## ZrHfBa2O6 in No. 123, F substituting for O (F_{O}) (next to 2 Hf), 1 in 18
AM05 results
remark: doubtful: it includes the strain energy of another functional's geometry
substitution energy: 0.87 eV

## Pd2SrGe2 in No. 139, Ga substituting for Ge (Ga_{Ge}), 1 in 10
r²SCAN results
a: 4.391 angstrom
length of lattice vector c: 10.35 angstrom
average bond length at the dopant site (5 nearest neighbors): 2.577 angstrom
relative change in volume per atom: 0.152 %